## Zr5Pb3Si (P63/mcm), r2SCAN structure
r2SCAN results
v_F (Fermi-surface average): 3.40 ×10⁵ m/s

## Rh3Pb2Se2 (R-3m), r2SCAN structure
r²SCAN + spin-orbit coupling results
v_F (Fermi-surface average): 3.57 ×10⁵ m/s